Simulation summary

With HSE06 + SOC, we obtain for ZnSe/Hg0.0625Zn0.9375S0.3125Se0.6875 on ZnSe(110) a conduction band discontinuity ΔEc (positive if higher in Hg0.0625Zn0.9375S0.3125Se0.6875) of -0.182 eV, a valence band discontinuity ΔEv (positive if higher in ZnSe) of 0.054 eV, a calculated bandgap of ZnSe of 2.323 eV and a calculated bandgap of Hg0.0625Zn0.9375S0.3125Se0.6875 of 2.196 eV.
Calculations on the KNbO3/K0.5Na0.5TaO3 heterojunction (substrate: SrTiO3(001)) with a dielectric-dependent hybrid + SOC (remark: this method failed a lab check: barrier for electrons) yield a conduction band discontinuity ΔEc (positive if higher in K0.5Na0.5TaO3) of 0.858 eV.